Calculated properties

crystal; symmetry; functional; result
Si7Se12S2; I-42d; Meep, on r2SCAN with the gap of HSE06; "WGP ER (λ = 193 nm) 38.3 dB; TM transmittance of the wire-grid polarizer at 193 nm 21 %"
NaSi2N3; Cmc21; r2SCAN+rVV10; "modulus of rigidity (G) 125 GPa; E 310 GPa"